crystal, space group, system, theory, remark, result
α-quartz SiO2, P3221, "C on Si's site next to a vacancy of O, net spin 0 μB at charge -2 and 1 μB at charge -3, in a metastable form at charge -2", r²SCAN, it has rearranged away from the named sites; an unsure charge correction; such energies were too low in their lab check, "vertical excitation energy from the defect level to the CBM, initial charge state -3 2.47 eV; classical (Franck-Condon) emission energy for radiative hole capture at charge -3 4.14 eV"
m-HfO2, -, "Ba(Hf)-V(O) pair, O site with 3 Hf ligands, mean bond length 2.08 Å, net spin moment 0 μB when the charge is 0 and 1 μB when it is -1", r²SCAN, such energies were too low in their lab check, "vertical excitation energy from the defect level to the CBM, initial charge state -1 1.92 eV"
monoclinic ZrO2, #14, "vanadium-on-Zr substitution, spin-polarized, total moment 1 μB at charge state +2 and 0 μB at charge state +1", HISS, the same atoms are lower as another defect; the host also self-traps holes; such values missed their lab check, vertical photoionization energy for hole emission from charge state +2 2.32 eV
rutile TiO2, P42/mnm, "Cu on Ti's site, net spin 5 μB at charge +2 and 4 μB at charge +1, in a metastable form at charge +1", DD-r2SCAN, the same atoms are lower as another defect; depends on the cell's size; the host also self-traps holes; such values missed their lab check, vertical photoionization energy for hole emission from charge state +2 1.61 eV
β-Ga2O3, #12, "Zr(Ga)-V(Ga) pair, first Ga site 4-coordinate by O, mean 1.84 Å, second Ga site 4-coordinate by O, mean 1.84 Å, spin-only moments 2 μB (charge +2) and 1 μB (charge +1)", HSE, the same atoms are lower as another defect; one charge is never the lowest (negative U); the pair isn't bound at some charges; the host also self-traps holes; such energies were too low in their lab check, vertical photoionization energy for hole emission from charge state +2 3.75 eV
HfSiO4, I41/amd, "Ni on Hf's site, net spin 2 μB at charge -2 and 1 μB at charge -3", HISS, such values missed their lab check, "vertical excitation energy from the defect level to the CBM, initial charge state -3 2.05 eV; classical (Franck-Condon) emission energy for radiative hole capture at charge -3 6.16 eV"
MgO, Fm-3m, "Ga on Mg's site, net spin 1 μB at charge 0 and 0 μB at charge -1", r²SCAN, one charge is never the lowest (negative U); such energies were too low in their lab check, "vertical excitation energy from the defect level to the CBM, initial charge state -1 2.38 eV; classical (Franck-Condon) emission energy for radiative hole capture at charge -1 3.31 eV"
bixbyite In2O3, -, "Mo(In)-V(In) pair, In sites: CN = 6 to O, d_avg = 2.19 Å, and CN = 6 to O, d_avg = 2.19 Å, M = 0 μB (q = +2), 1 μB (q = +1), metastable at q = +1", HISS, one charge is never the lowest (negative U); such values missed their lab check, "vertical excitation energy from the defect level to the CBM, initial charge state +1 2.48 eV"
HfZrO4, Pc, "Ti on Hf's site, net spin 2 μB at charge +2 and 1 μB at charge +1", HSE, the same atoms are lower as another defect; the host also self-traps holes; such energies were too low in their lab check, vertical photoionization energy for hole emission from charge state +2 1.74 eV
hexagonal La2O3, -, "Sb(La), spin magnetic moments of 0 and 1 μB in charge states +2 and +1, respectively, metastable in charge state +1", r²SCAN, one charge is never the lowest (negative U); such energies were too low in their lab check, "vertical excitation energy from the defect level to the CBM, initial charge state +1 3.93 eV"